Computed values

WSiC2 (P3m1, No. 156)
functional: PET-MAD-S 1.6 (machine-learned potential)
Voigt–Reuss–Hill shear modulus: 76.51 GPa
aggregate Young's modulus Y (VRH): 207.2 GPa
c11: 370.4 GPa
c12: 157.8 GPa
c13: 143.3 GPa
c33: 526.7 GPa

sodium yttrium sulfide (NaYS2) (R-3m, No. 166), at 2 GPa
functional: PET-OMAD-S (machine-learned potential)
Voigt–Reuss–Hill shear modulus: 32.00 GPa
aggregate Young's modulus Y (VRH): 80.73 GPa
c11: 115.2 GPa
c12: 34.28 GPa
c13: 34.96 GPa
c33: 77.09 GPa